DFT results

C substituting for Se in free-standing monolayer 2H-MoSe₂ by DFT-HSE06 (remark: not checked against measurements) → formation energy when neutral (from graphite and solid Se) 3.45 eV
loss of neutral NH₂ on electron ionization of gas-phase Rh(NH₂) to leave Rh⁺ and 2 free electrons by PBE0-D3(BJ)//ωB97X-D3(BJ) (remark: not checked against measurements; an atom's spin-orbit lowering may be too small) → thermodynamic energy threshold E_thr at 0 K 10.03 eV
interstitial hydrogen near the interface of SiO₂ with Si₀.₇₅Ge₀.₂₅(110) pseudomorphically strained to Si, 5.2 Å into the amorphous SiO2 from interface 2, bonded to 1 O at charge +1, bonded to 1 Si at charge -1, Fermi level at the VBM of Si0.75Ge0.25, against H2 molecules by HISS (remark: one site in one model; not checked against measurements) → ΔH_f (q = 0) 2.36 eV
5-layer stack of BN in Ab Bc Ab Ca Ac stacking, anion positions in capital letters, lowest atomic plane first by optB86b-vdW (remark: not checked against measurements) → valence-band maximum (VBM) vs. vacuum above the slab -6.009 eV, conduction band edge with respect to the vacuum level above the slab -1.871 eV